Calculated properties

TlAgPb2F6 in P3m1 by r2SCAN -> total magnetic moment per atom 0.00 Bohr magnetons per atom
TlLuSe2 in P-3m1 by r2SCAN+rVV10 -> total magnetic moment per atom 0.00 Bohr magnetons per atom
Mn4SbAs3 in P-6m2 by r2SCAN -> total magnetic moment per atom 1.85 Bohr magnetons per atom
NbMoO5Cl in Pm by r2SCAN+rVV10 -> total magnetic moment per atom 0.00 Bohr magnetons per atom